Calculated properties

Crystal & Space group & System & Functional & Remark & Formation energy [eV] \\
\hline
GeSi5 & P-1 & neutral Si vacancy (site 5 of 5), 24-atom cell, Si-rich & MACE-MPA-0 (machine-learned potential) & doubtful: the cell, or its vacuum, may be too small for this result & 2.89 \\
RuAl2 & I4/mmm & neutral ruthenium-site vacancy (VRu), supercell of 27 atoms, under ruthenium-rich conditions & PBE & - & 2.80 \\
LaMg4Si3 & P4/mmm & neutral hydrogen at an interstitial site (H_i), supercell size: 32 atoms, reference: pure elements & MACE-MPA-0 (machine-learned potential) & - & 0.12 \\
rock-salt NbC & Fm-3m & neutral native carbon interstitial (C_i), supercell of 32 atoms, under niobium-rich conditions & PET-MAD-S 1.6 (machine-learned potential) & - & 5.47 \\
In3GaSe4 & P3m1 & neutral indium-site vacancy (VIn) (site 3 of 3), supercell size: 32 atoms, reference: pure elements & MACE-MPA-0+D3(BJ) (machine-learned potential) & - & 2.17 \\
LiCuO & C2/m & neutral O vacancy (next to 3 Cu and 1 Li), 24-atom cell, from the pure elements & PBE & - & 3.18 \\
GaAlNAs & P3m1 & neutral gallium-on-aluminum antisite (GaAl), supercell size: 36 atoms, reference: pure elements & PET-OMAD-S (machine-learned potential) & - & 0.62 \\
Li2TaNbO6 & Amm2 & neutral lithium-site vacancy (VLi), supercell size: 30 atoms, reference: pure elements & LDA & doubtful: it includes the strain energy of another functional's geometry & 5.23 \\
LaCr2BO6 & R32 & neutral chromium-on-lanthanum antisite (CrLa), supercell size: 40 atoms, reference: pure elements & PBE & - & 2.95 \\
SiGe & P63mc & neutral germanium-site vacancy (VGe) (site 2 of 2), supercell of 32 atoms, under silicon-rich conditions & PET-MAD-S 1.6 (machine-learned potential) & - & 3.05 \\
GaZnAlO4 & R3m & neutral oxygen-site vacancy (VO) (next to 1 Ga and 3 Zn), supercell size: 28 atoms, reference: pure elements & SevenNet-l3i5 (machine-learned potential) & - & 3.52 \\
Ga4SeS3 & P3m1 & neutral gallium-on-selenium antisite (GaSe), supercell size: 32 atoms, reference: pure elements & PBE+D3(BJ) & doubtful & 3.08 \\
GeSb2Se2Te2 & R3m & neutral native antimony interstitial (Sb_i), supercell size: 28 atoms, reference: pure elements & LDA & - & 2.52 \\
Li2MgMn3O8 & R-3m & neutral magnesium-on-manganese antisite (MgMn), supercell size: 56 atoms, reference: pure elements & optB88-vdW & doubtful: it includes the strain energy of another functional's geometry & 0.70 \\
2H-MoS2 & P63/mmc & neutral sulfur-site vacancy (VS), supercell of 24 atoms, under sulfur-rich conditions & rev-vdW-DF2 & - & 3.25 \\
Bi2O2Se & I4/mmm & neutral native oxygen interstitial (O_i), supercell size: 25 atoms, reference: pure elements & SCAN & doubtful: it includes the strain energy of another functional's geometry & -0.78 \\
3R-MoSe2 & R3m & neutral selenium-site vacancy (VSe) (site 1 of 2), supercell of 36 atoms, under selenium-rich conditions & rVV10 & - & 2.65 \\
anatase-type IrO2 & - & neutral native iridium interstitial (Ir_i), supercell of 30 atoms, under oxygen-rich conditions & r2SCAN+D3(BJ)-ATM & doubtful: it includes the strain energy of another functional's geometry & 5.58 \\
WMoS4 & P-6m2 & neutral molybdenum-site vacancy (VMo), supercell size: 24 atoms, reference: pure elements & PBE+rVV10L & doubtful: it includes the strain energy of another functional's geometry & 6.73 \\
GaAl6PAs6 & P1 & neutral phosphorus-on-arsenic antisite (PAs) (site 6 of 6), supercell size: 28 atoms, reference: pure elements & PBEsol & - & -0.19 \\
HfSiC2 & P3m1 & neutral C-on-Si antisite (site 2 of 3), 36-atom cell, from the pure elements & PBE & - & 4.96 \\
WMo & Cmme & neutral tungsten-on-molybdenum antisite (WMo), supercell of 36 atoms, under molybdenum-rich conditions & PET-OMat-S (machine-learned potential) & - & -0.01 \\
Ti2CN & R-3m & neutral nitrogen-site vacancy (VN), supercell size: 32 atoms, reference: pure elements & PET-MAD-S 1.6 (machine-learned potential) & - & 2.99 \\
anatase HfO2 & - & neutral oxygen-site vacancy (VO), supercell of 30 atoms, under oxygen-rich conditions & MACE-MPA-0 (machine-learned potential) & - & 5.89 \\
Pb2Ge5Si5 & P3m1 & neutral germanium-site vacancy (VGe) (site 3 of 5), supercell size: 36 atoms, reference: pure elements & TPSS & doubtful: it includes the strain energy of another functional's geometry & 2.83 \\
TiMoS4 & P-6m2 & neutral Mo-on-S antisite (next to 3 Mo), 24-atom cell, from the pure elements & rev-vdW-DF2 & - & 3.77 \\
KMo2AgC2 & P-6m2 & neutral carbon-site vacancy (VC), supercell size: 24 atoms, reference: pure elements & PBE & - & 0.86 \\
In2GaAs3 & P3m1 & neutral gallium-on-indium antisite (GaIn) (site 2 of 2), supercell size: 24 atoms, reference: pure elements & r²SCAN & doubtful: it includes the strain energy of another functional's geometry & -0.10 \\
ZnCd3Te4 & P-43m & neutral cadmium-on-zinc antisite (CdZn), supercell size: 32 atoms, reference: pure elements & PBE+D3(BJ) & doubtful: it includes the strain energy of another functional's geometry & 0.23 \\
theta-Al2O3 & - & neutral aluminum-site vacancy (VAl) (6-fold site), supercell of 30 atoms, under aluminum-rich conditions & SevenNet-0 (machine-learned potential) & - & 12.06 \\
Ge6SeTe5 & Cm & neutral germanium-on-tellurium antisite (GeTe) (site 3 of 5), supercell size: 36 atoms, reference: pure elements & MACE-MPA-0 (machine-learned potential) & - & 1.15 \\
WMoSe3Te & P3m1 & neutral selenium-on-tellurium antisite (SeTe), supercell size: 24 atoms, reference: pure elements & r2SCAN+D3(BJ) & - & -0.84 \\